Computed values

zincblende boron monophosphide, O-on-P substitution, charge +1, defect conc. 1E20 cm-3, w/o free-carrier scattering
functional: HSE06 (partly with r2SCAN force constants) + T-matrix and Boltzmann transport
remark: the same calculation in r2SCAN missed its lab check on dopants that give free carriers
lattice thermal conductivity at 300 K (free paths limited by boundaries to 20 nm): 27.7 W/(m K)
lattice thermal conductivity at 300 K (free paths limited by boundaries to 100 nm): 63.6 W/(m K)
lattice thermal conductivity at 300 K (free paths limited by boundaries to 1000 nm): 123 W/(m K)

monoclinic HfO2 in P21/c, C on O's site, threefold O site, charge -2, no free-carrier scattering, 1e20 defects/cm³, averaged over directions
functional: PBEsol (partly with r2SCAN force constants) + T-matrix and Boltzmann transport
remark: the same calculation in r2SCAN missed its lab check on dopants that give free carriers; the defect's scattering is probably a little low; the host's anharmonic force constants fit less well than usual
lattice thermal conductivity at 300 K (free paths limited by boundaries to 20 nm): 4.71 W/(m K)
lattice thermal conductivity at 300 K (free paths limited by boundaries to 100 nm): 7.05 W/(m K)
lattice thermal conductivity at 300 K (free paths limited by boundaries to 1000 nm): 9.68 W/(m K)

beta-gallium sesquioxide in C2/m, vacant Ga lattice site, q = -3 defect on the Ga(oct) site, excl. free-carrier scattering, directional avg.
functional: HSE06 (partly with r2SCAN force constants) + T-matrix and Boltzmann transport
remark: the same calculation in r2SCAN missed its lab check on dopants that give free carriers; the defect's scattering is probably a little low; a lower structure may have been missed; this charge state may not be the stable one
lattice thermal conductivity at 300 K (1e17 defects/cm³): 16.2 W/(m K)
lattice thermal conductivity at 300 K (1e18 defects/cm³): 16.2 W/(m K)
lattice thermal conductivity at 300 K (1e19 defects/cm³): 15.6 W/(m K)
lattice thermal conductivity at 300 K (1e20 defects/cm³): 12.4 W/(m K)
lattice thermal conductivity at 300 K (1e21 defects/cm³): 6.32 W/(m K)

zincblende aluminium arsenide, C-on-Al substitution, charge +1, defect conc. 1E20 cm-3, w/o free-carrier scattering
functional: PBEsol (partly with r2SCAN force constants) + T-matrix and Boltzmann transport
remark: the same calculation in r2SCAN missed its lab check on dopants that give free carriers; the defect's scattering is probably a little low
lattice thermal conductivity at 300 K (with only the defect's force-constant change): 39.9 W/(m K)

alpha-Al2O3 in R-3c, Pd on Al's site, charge +1, no free-carrier scattering, 1e20 defects/cm³, averaged over directions
functional: r2SCAN + T-matrix and Boltzmann transport
remark: this method missed its lab check on dopants that give free carriers
lattice thermal conductivity at 300 K (with only the defect's mass change): 31.0 W/(m K)

zinc-blende GaAs in F-43m, Ta on Ga's site, neutral, 2 unpaired electrons, 1e20 defects/cm³
functional: HSE06 (partly with r2SCAN force constants) + T-matrix and Boltzmann transport
remark: the same calculation in r2SCAN missed its lab check; leaves out scattering by the defect's spin or reorientation; from a small supercell, whose images affect the defect strongly
lattice thermal conductivity at 300 K (with only the defect's mass change): 28.8 W/(m K)
lattice thermal conductivity at 300 K (with only the defect's force-constant change): 34.8 W/(m K)

diamond (carbon), interstitial As, q = +2, 1 unpaired spin, defect density 1e20 cm⁻³, without phonon-carrier scattering
functional: PBEsol (partly with r2SCAN force constants) + T-matrix and Boltzmann transport
remark: the same calculation in r2SCAN missed its lab check on dopants that give free carriers; leaves out scattering by the defect's spin or reorientation; from a small supercell, whose images affect the defect strongly
lattice thermal conductivity at 300 K (free paths limited by boundaries to 20 nm): 56.4 W/(m K)
lattice thermal conductivity at 300 K (free paths limited by boundaries to 100 nm): 127 W/(m K)
lattice thermal conductivity at 300 K (free paths limited by boundaries to 1000 nm): 204 W/(m K)

wurtzite gallium mononitride in P6₃mc, La-on-Ga substitution, isotropic average, with 1e20 neutral defects per cm³
functional: PBEsol (partly with r2SCAN force constants) + T-matrix and Boltzmann transport
remark: the same calculation in r2SCAN missed its lab check; from a small supercell, whose images affect the defect strongly
lattice thermal conductivity at 300 K (with only the defect's mass change): 138 W/(m K)
lattice thermal conductivity at 300 K (with only the defect's force-constant change): 104 W/(m K)

4H-carborundum in P6₃mc, Ga-on-C substitution, 4H, C(h) site, charge state +1, 2 unpaired electrons, free-carrier scattering neglected, defect concentration 1×10²⁰ cm⁻³, directionally averaged
functional: r2SCAN + T-matrix and Boltzmann transport
remark: this method missed its lab check on dopants that give free carriers; the defect's scattering is probably a little low; leaves out scattering by the defect's spin or reorientation
lattice thermal conductivity at 300 K (free paths limited by boundaries to 20 nm): 21.7 W/(m K)
lattice thermal conductivity at 300 K (free paths limited by boundaries to 100 nm): 40.3 W/(m K)
lattice thermal conductivity at 300 K (free paths limited by boundaries to 1000 nm): 62.6 W/(m K)

rutile tin(IV) oxide in P4₂/mnm, Ti-on-Sn substitution, isotropic average, with 1e20 neutral defects per cm³
functional: r2SCAN + T-matrix and Boltzmann transport
remark: this method missed its lab check
lattice thermal conductivity at 300 K (with only the defect's mass change): 42.0 W/(m K)
lattice thermal conductivity at 300 K (with only the defect's force-constant change): 42.5 W/(m K)

c-diindium trioxide, Sn-on-In substitution, indium site of S₆ point symmetry, charge q = +1, scattering from mobile carriers omitted, [defect] = 1 × 10²⁶ m⁻³
functional: HSE06 (partly with r2SCAN force constants) + T-matrix and Boltzmann transport
remark: the same calculation in r2SCAN missed its lab check on dopants that give free carriers; the defect's scattering is probably a little low
lattice thermal conductivity at 300 K (free paths limited by boundaries to 20 nm): 3.75 W/(m K)
lattice thermal conductivity at 300 K (free paths limited by boundaries to 100 nm): 6.19 W/(m K)
lattice thermal conductivity at 300 K (free paths limited by boundaries to 1000 nm): 10.2 W/(m K)

zincblende gallium monophosphide in F4̄3m, As-on-P substitution, neutral charge state, defect density 1×10²⁰ cm⁻³
functional: r2SCAN + T-matrix and Boltzmann transport
remark: this method missed its lab check
lattice thermal conductivity at 300 K (free paths limited by boundaries to 20 nm): 7.29 W/(m K)
lattice thermal conductivity at 300 K (free paths limited by boundaries to 100 nm): 17.7 W/(m K)
lattice thermal conductivity at 300 K (free paths limited by boundaries to 1000 nm): 39.3 W/(m K)

wurtzite aluminium nitride, vacant N lattice site, charge +1, defect conc. 1E20 cm-3, w/o free-carrier scattering
functional: PBEsol (partly with r2SCAN force constants) + T-matrix and Boltzmann transport
remark: the same calculation in r2SCAN missed its lab check on dopants that give free carriers; the defect's scattering is probably a little low; a lower structure may have been missed; this charge state may not be the stable one
lattice thermal conductivity at 300 K (perpendicular to c): 172 W/(m K)
lattice thermal conductivity at 300 K (along c): 157 W/(m K)

BN in F-43m, interstitial H, charge +1, no free-carrier scattering, 1e20 defects/cm³
functional: HSE06 (partly with r2SCAN force constants) + T-matrix and Boltzmann transport
remark: the same calculation in r2SCAN missed its lab check on dopants that give free carriers; the defect's scattering is probably a little low; from a small supercell, whose images affect the defect strongly; rough, as an atom is too loosely held to be harmonic
lattice thermal conductivity at 300 K (free paths limited by boundaries to 20 nm): 61.9 W/(m K)
lattice thermal conductivity at 300 K (free paths limited by boundaries to 100 nm): 163 W/(m K)
lattice thermal conductivity at 300 K (free paths limited by boundaries to 1000 nm): 305 W/(m K)

zincblende indium monoarsenide, C-on-In substitution, charge +1, defect conc. 1E20 cm-3, w/o free-carrier scattering
functional: PBEsol (partly with r2SCAN force constants) + T-matrix and Boltzmann transport
remark: the same calculation in r2SCAN missed its lab check on dopants that give free carriers; the defect's scattering is probably a little low; from a small supercell, whose images affect the defect strongly; the host's gap nearly or wholly closes in this functional
lattice thermal conductivity at 300 K (free paths limited by boundaries to 20 nm): 2.38 W/(m K)
lattice thermal conductivity at 300 K (free paths limited by boundaries to 100 nm): 4.45 W/(m K)
lattice thermal conductivity at 300 K (free paths limited by boundaries to 1000 nm): 8.26 W/(m K)

IGZO (ZnInGaO₄) in R3m, P-on-In substitution, ordered approximant, 1e20 defects/cc, each with charge +2, excl. free-carrier scattering, directional avg.
functional: PBEsol (partly with r2SCAN force constants) + T-matrix and Boltzmann transport
remark: the same calculation in r2SCAN missed its lab check on dopants that give free carriers; the real, disordered material conducts heat much less well
lattice thermal conductivity at 300 K (with only the defect's mass change): 21.7 W/(m K)

periclase (magnesium monoxide), interstitial Fe, defect charge +2, spin moment 4 μ_B, concentration 1·10²⁰ cm⁻³, neglecting scattering by free electrons and holes
functional: r2SCAN + T-matrix and Boltzmann transport
remark: this method missed its lab check on dopants that give free carriers; the defect's scattering is probably a little low; leaves out scattering by the defect's spin or reorientation; rough, as an atom is too loosely held to be harmonic
lattice thermal conductivity at 300 K (free paths limited by boundaries to 20 nm): 13.8 W/(m K)
lattice thermal conductivity at 300 K (free paths limited by boundaries to 100 nm): 19.8 W/(m K)
lattice thermal conductivity at 300 K (free paths limited by boundaries to 1000 nm): 24.8 W/(m K)

diamond cubic elemental silicon, Se at a substitutional site, q = +1, S = 1/2, no scattering by free electrons or holes
functional: HSE06 (partly with r2SCAN force constants) + T-matrix and Boltzmann transport
remark: the same calculation in r2SCAN missed its lab check on dopants that give free carriers; leaves out scattering by the defect's spin or reorientation; from a small supercell, whose images affect the defect strongly
lattice thermal conductivity at 300 K (1e17 defects/cm³): 173 W/(m K)
lattice thermal conductivity at 300 K (1e18 defects/cm³): 168 W/(m K)
lattice thermal conductivity at 300 K (1e19 defects/cm³): 139 W/(m K)
lattice thermal conductivity at 300 K (1e20 defects/cm³): 76.4 W/(m K)

rutile germanium(IV) oxide in P4₂/mnm, Ga-on-Ge substitution, defect charge -1, conc. 1E20 cm-3, w/o free-carrier scattering, directional avg.
functional: PBEsol (partly with r2SCAN force constants) + T-matrix and Boltzmann transport
remark: the same calculation in r2SCAN missed its lab check on dopants that give free carriers
lattice thermal conductivity at 300 K (with only the defect's mass change): 44.9 W/(m K)

diamond-cubic Ge in Fd-3m, Li on Ge's site, charge -3, Li relaxed off the site, like an interstitial beside a vacancy, no free-carrier scattering, 1e20 defects/cm³
functional: HSE06 (partly with r2SCAN force constants) + T-matrix and Boltzmann transport
remark: the same calculation in r2SCAN missed its lab check on dopants that give free carriers; rough, as its electronic state depends on the k-points; rough, as an atom is too loosely held to be harmonic
lattice thermal conductivity at 300 K (with only the defect's mass change): 56.1 W/(m K)
lattice thermal conductivity at 300 K (with only the defect's force-constant change): 24.3 W/(m K)

wurtzite BeO in P63mc, vacancy on O's site, neutral, 1e20 defects/cm³
functional: PBEsol (partly with r2SCAN force constants) + T-matrix and Boltzmann transport
remark: the same calculation in r2SCAN missed its lab check; a lower structure may have been missed; this charge state may not be the stable one
lattice thermal conductivity at 300 K (perpendicular to c): 242 W/(m K)
lattice thermal conductivity at 300 K (along c): 247 W/(m K)

β-Si3N4 in P63/m, P on N's site, 6h N site, charge +1, 1 unpaired electron, no free-carrier scattering, averaged over directions
functional: PBEsol (partly with r2SCAN force constants) + T-matrix and Boltzmann transport
remark: the same calculation in r2SCAN missed its lab check on dopants that give free carriers; the defect's scattering is probably a little low; leaves out scattering by the defect's spin or reorientation; this method makes the pure crystal's conductivity far too high; rough, as an atom is too loosely held to be harmonic
lattice thermal conductivity at 300 K (1e17 defects/cm³): 162 W/(m K)
lattice thermal conductivity at 300 K (1e18 defects/cm³): 158 W/(m K)
lattice thermal conductivity at 300 K (1e19 defects/cm³): 131 W/(m K)
lattice thermal conductivity at 300 K (1e20 defects/cm³): 63.0 W/(m K)

cubic aluminium antimonide, P-on-Al substitution, charge state q = 0
functional: r2SCAN + T-matrix and Boltzmann transport
remark: this method missed its lab check
lattice thermal conductivity at 300 K (1e17 defects/cm³): 62.5 W/(m K)
lattice thermal conductivity at 300 K (1e18 defects/cm³): 59.7 W/(m K)
lattice thermal conductivity at 300 K (1e19 defects/cm³): 45.4 W/(m K)
lattice thermal conductivity at 300 K (1e20 defects/cm³): 19.5 W/(m K)
lattice thermal conductivity at 300 K (1e21 defects/cm³): 5.63 W/(m K)

cubic boron monoarsenide in F4̄3m, interstitial C, q = +1, 1 unpaired spin, defect density 1e20 cm⁻³, without phonon-carrier scattering
functional: r2SCAN + T-matrix and Boltzmann transport
remark: this method missed its lab check on dopants that give free carriers; leaves out scattering by the defect's spin or reorientation
lattice thermal conductivity at 300 K (with only the defect's force-constant change, as if it had no mass): 160 W/(m K)